First-principles data

| compound | space group | system | method | average volume per atom [A^3/atom] |
|---|---|---|---|---|
| tetragonal GeHf2SiV2 | P4mm | - | DFT-PBEsol | 15.8 |
| rhombohedral CaO6PbTi2 | R3m | - | DFT-PBEsol | 11.9 |
| BaCaNb2O6 | P4/mmm | - | PET-MAD-S 1.6 (machine-learned potential) | 13.3 |
| Zn2SSe | P3m1 | +0.5% biaxial strain in the (0001) plane | PBE+U | 21.6 |